Formula, Symmetry, System, Theory, Remark, Result
single N adsorbate per surface cell on the (110) surface of Os2Al3-type Ru2Al3, -, 155 Å² surface cell, PBEsol + Boltzmann transport, the same calculation in r2SCAN missed its lab check on pure metals, "fraction of drift momentum lost in surface scattering, 1 - p (0 if specular) 0.528; dρ/d(1/t) per surface in the thick-film limit, averaged over transport directions 26.13 μΩ cm nm; surface-scattering contribution to the resistivity–thickness product per surface, thick-film limit, current along [1-10] 22.58 μΩ cm nm; surface-scattering contribution to the resistivity–thickness product per surface, thick-film limit, current along [001] 29.72 μΩ cm nm; non-specular (diffuse) scattering cross section per defect 21.1 Å²; resistivity-thickness product increment from surface defects, per unit areal density (1 nm⁻²), referenced to the clean surface 10.44 μΩ cm nm"
3C-SiC, F-43m, "B on C's site, 3C polytype, charge +1, spin 1, about C3v symmetry", PBEsol on HSE06 geometries, the ground state is unsure, summed spin population Σρ(B) 0.46 electrons; summed spin population Σρ(C) 1.16 electrons; summed spin population Σρ(Si) 0.38 electrons
gaseous Mo(EtCp)(CO)2(NO)⁺, -, cation of: dicarbonyl(ethylcyclopentadienyl)(nitrosyl)molybdenum, ωB97M-V//ωB97X-D3(BJ), -, ground-state multiplicity 2
"Si(100)-(2×1), with one F on each dimer atom", -, "Cl atom (bonded to Si of the surface; one of 2 alike) of reacted Cl2 (split into 2 × Cl (on Si)), coverage 0.85 per nm²", r2SCAN ΔSCF on r2SCAN+rVV10 geometries, not checked against measurements; other products may be lower, ΔEB(Cl 2p3/2) relative to Cl-bound Cl in Cl2 gas -2.51 eV; initial-state term of ΔEB(Cl 2p3/2) relative to Cl bonded to Cl in gaseous Cl2 -0.28 eV; final-state contribution ΔE_final to the Cl 2p3/2 BE shift from Cl bonded to a neighboring Cl in gaseous Cl2 -2.23 eV